Computed values

When tetragonal CaLa4N4 (space group I4/m, no. 87) is calculated with PET-OMat-S (machine-learned potential) (remark: without LO-TO splitting), the highest zone-center phonon is 397 cm-1.
We ran DFT-PBEsol on trigonal PdNi3In6 (space group P3m1, no. 156) (remark: without LO-TO splitting) and found that its highest zone-center phonon is 218 cm-1.
We ran SevenNet-l3i5 (machine-learned potential) on InAl4N2P3 (space group R3m) (remark: without LO-TO splitting) and found that its highest zone-center phonon is 653 cm-1.
When W5Ag3 (space group Immm) is calculated with DFT-PBEsol (remark: without LO-TO splitting), the highest zone-center phonon is 215 cm-1.
When tetragonal Ra2GeO4 (space group I4/mmm, no. 139) is calculated with DFT-PBEsol (remark: without LO-TO splitting), the highest zone-center phonon is 527 cm-1.
We ran DFT-PBEsol on Cd4HgS4Se (space group R3m) (remark: without LO-TO splitting) and found that its highest zone-center phonon is 291 cm-1.
We ran GAM on rhombohedral In2TeSe (space group R-3m, no. 166) (remark: without LO-TO splitting) and found that its highest zone-center phonon is 102 cm-1.
We ran MACE-MPA-0 (machine-learned potential) on tetragonal Mg4In4Sn (space group I4/mmm, no. 139) (remark: without LO-TO splitting) and found that its highest zone-center phonon is 194 cm-1.
We ran DFT-PBEsol on Fe2PtPd (space group P4/mmm) (remark: without LO-TO splitting) and found that its highest zone-center phonon is 266 cm-1.
We ran EAM (force field) on orthorhombic Au3Ag4 (space group Immm, no. 71) (remark: without LO-TO splitting) and found that its highest zone-center phonon is 163 cm-1.
When hexagonal KLuO2 (space group P63/mmc, no. 194) is calculated with DFT-PBEsol (remark: without LO-TO splitting), the highest zone-center phonon is 498 cm-1.
We ran DFT-PBEsol on tetragonal BaIr2As2 (space group I4/mmm, no. 139) (remark: without LO-TO splitting) and found that its highest zone-center phonon is 262 cm-1.
When cubic HfCrRuAl (space group F-43m, no. 216) is calculated with MACE-MPA-0 (machine-learned potential) (remark: without LO-TO splitting), the highest zone-center phonon is 295 cm-1.
When rhombohedral MgHg4Te5 (space group R3m, no. 160) is calculated with SevenNet-l3i5 (machine-learned potential) (remark: without LO-TO splitting), the highest zone-center phonon is 234 cm-1.
When Ba3Pd3Cu (space group C2/m) is calculated with DFT-PBEsol (remark: without LO-TO splitting), the highest zone-center phonon is 200 cm-1.
When orthorhombic Pt6NiZn2 (space group Fmmm, no. 69) is calculated with DFT (r2SCAN) (remark: without LO-TO splitting), the highest zone-center phonon is 234 cm-1.
When trigonal Fe2Ni7 (space group P-31m, no. 162) is calculated with EAM (force field) (remark: without LO-TO splitting), the highest zone-center phonon is 389 cm-1.
We ran SevenNet-0 (machine-learned potential) on Co2NiCu3 (space group P3m1) (remark: without LO-TO splitting) and found that its highest zone-center phonon is 235 cm-1.
We ran PET-OMAD-S (machine-learned potential) on monoclinic NbPt2Pd6 (space group C2/m, no. 12) (remark: without LO-TO splitting) and found that its highest zone-center phonon is 207 cm-1.
When orthorhombic MgPdF4 (space group Cmmm, no. 65) is calculated with DFT-PBEsol (remark: without LO-TO splitting), the highest zone-center phonon is 472 cm-1.
When orthorhombic MgZrRh (space group Pnma, no. 62) is calculated with DFT-PBEsol (remark: without LO-TO splitting), the highest zone-center phonon is 365 cm-1.
We ran DFT-PBEsol on tetragonal YPd7Si2 (space group I4/mmm, no. 139) (remark: without LO-TO splitting) and found that its highest zone-center phonon is 382 cm-1.
When monoclinic CdZn3Se2Te2 (space group Cm, no. 8) is calculated with Stillinger-Weber (force field) (remark: without LO-TO splitting), the highest zone-center phonon is 305 cm-1.
When Cu8Sb (space group I4/mmm) is calculated with PET-MAD-S 1.6 (machine-learned potential) (remark: without LO-TO splitting), the highest zone-center phonon is 215 cm-1.